Calculated properties

| Compound | Space group | System | Functional | Remark | Result |
|---|---|---|---|---|---|
| monoclinic HfO2 | P21/c | Nb on Hf's site next to a vacancy of O, on the O site with 3 Hf neighbours at a mean 2.08 Å, net spin 1 μB at charge +2 and 0 μB at charge +1 | HSE06 hybrid DFT | - | configuration-coordinate difference ΔQ between the q = +2 and q = +1 equilibrium geometries 3.50 amu^½ Å; ΔR_max between charge states +2 and +1 0.16 Å |
| beta-silicon nitride | P63/m | complex formed by antisite Si on the N sublattice and a N-site vacancy (Si(N)–V(N)), 3-fold Si-coordinated N site (mean distance 1.74 Å) and 3-fold Si-coordinated N site (mean distance 1.74 Å), total magnetic moment 0 μB for q = -2 and 1 μB for q = -3 | DD-r²SCAN | - | configuration-coordinate difference ΔQ between the q = -2 and q = -3 equilibrium geometries 1.57 amu^½ Å; ΔR_max between charge states -2 and -3 0.14 Å |
| wurtzite GaN | P63mc | F on N's site next to a vacancy of Ga, net spin 1 μB at charge 0 and 0 μB at charge -1 | HISS | - | configuration-coordinate difference ΔQ between the q = 0 and q = -1 equilibrium geometries 1.76 amu^½ Å; ΔR_max between charge states 0 and -1 0.11 Å |
| alpha-alumina | - | substitutional Fe impurity at the Al site (Fe(Al)), total magnetic moment 4 μB for q = -1 and 3 μB for q = -2 | HISS | - | configuration-coordinate difference ΔQ between the q = -1 and q = -2 equilibrium geometries 1.51 amu^½ Å; ΔR_max between charge states -1 and -2 0.13 Å |
| c-silicon | - | N interstitial (N(i)), total magnetic moment 0 μB for q = +1 and 1 μB for q = 0 | HISS | - | configuration-coordinate difference ΔQ between the q = +1 and q = 0 equilibrium geometries 1.72 amu^½ Å; ΔR_max between charge states +1 and 0 0.30 Å |
| 4H-SiC | P63mc | interstitial H, net spin 1 μB at charge 0 and 0 μB at charge -1, in a metastable form at charge -1 | DD-r²SCAN | one charge is never the lowest (negative U) | configuration-coordinate difference ΔQ between the q = 0 and q = -1 equilibrium geometries 1.11 amu^½ Å; ΔR_max between charge states 0 and -1 0.16 Å |
| interstitial H near the interface of GeO2 on Ge(001) | - | 2.4 Å into the amorphous GeO2 from interface 1, bonded to 1 O at charge +1, bonded to 1 O at charge -1 | HSE06 hybrid DFT | one site in one model; one charge is only metastable; the H stays a proton, with its electrons on the stack's own atoms; its depth differs with its charge; this method missed its lab check; includes rebonding | configuration-coordinate difference ΔQ between the +1 and 0 charge states 16.0 amu^½ Å |
| diamond-cubic Ge | Fd-3m | Re on Ge's site, net spin 1 μB at charge 0 and 0 μB at charge -1 | HISS | - | configuration-coordinate difference ΔQ between the q = 0 and q = -1 equilibrium geometries 0.94 amu^½ Å; ΔR_max between charge states 0 and -1 0.03 Å |
| β-gallium oxide | C2/m | substitutional Ag impurity at the Ga site (Ag(Ga)), Ga site in a shell of 6 O, mean radius 2.00 Å, charge states 0 and -1 with net moments of 2 μB and 1 μB respectively | HISS | - | configuration-coordinate difference ΔQ between the q = 0 and q = -1 equilibrium geometries 2.08 amu^½ Å; ΔR_max between charge states 0 and -1 0.27 Å |
| low quartz (silica) | - | substitutional C impurity at the Si site (C(Si)), total magnetic moment 1 μB for q = -1 and 0 μB for q = -2 | HISS | it has rearranged away from the named sites; one charge is never the lowest (negative U); the same atoms are lower as another defect | configuration-coordinate difference ΔQ between the q = -1 and q = -2 equilibrium geometries 3.48 amu^½ Å; ΔR_max between charge states -1 and -2 0.35 Å |
| zinc-blende SiGe | - | Ge self-interstitial (Ge(i)), ordered alloy, total magnetic moment 1 μB for q = +1 and 0 μB for q = 0, metastable configuration for q = +1 | HISS | one charge is never the lowest (negative U); the same atoms are lower as another defect | configuration-coordinate difference ΔQ between the q = +1 and q = 0 equilibrium geometries 4.88 amu^½ Å; ΔR_max between charge states +1 and 0 0.63 Å |
| V_O near the Al2O3/Ge(001) interface | - | bottom Ge(001)/a-Al2O3 interface #2, 3.4 Å into the a-Al2O3, site bonded to 3 Al | HSE06 hybrid DFT | one site in one model; one charge is only metastable; a nearby site is lower; a lower state of another sort isn't counted; includes a wider rearrangement of the stack; not converged with the cell's size; this method missed its lab check; includes rebonding | configuration-coordinate difference ΔQ between the +1 and 0 charge states 6.8 amu^½ Å |